{"formula": "dried amorphous SiO2, with strained, exposed Si and 1.4 free OH per nm²", "case": "surface Si atom (bonded to 3 O, and to I of the adsorbate; 1.6 Å below the adsorbate-free surface's top heavy atom) beside reacted HfI4 (inserted into a surface Si-O bond), coverage 0.69 per nm²", "xc": "r2SCAN on r2SCAN+rVV10 geometries", "remark": "one small patch, and a learned potential made the glass; the surface is metastable, as it has a lower form; other products may be lower", "initial-state Bader charge of Si (no core hole) [e]": 3.03, "Q_Bader of Si (final state, incl. core-hole charge) [e]": 2.74}